Simulation summary

CCSD(T)//ωB97X-D3(BJ) run on the gas-phase ion-pair formation e⁻ + MgCp(NCO) → MgCp⁺ + NCO⁻ + e⁻ (remark: not checked against measurements) finished: thermochemical threshold E_th(0 K) = 7.93 eV
PBEsol at r2SCAN's lattice run on bixbyite In2O3 (space group Ia-3), oxygen self-interstitial paired with a tungsten dopant on an indium site (O(i)–W(In)), charge +1, C1 symmetry, local vibrational mode: the highest of 5, mainly a stretch of W-O (remark: its lab check passed, but had no case like this) finished: harmonic vibrational frequency = 828 cm-1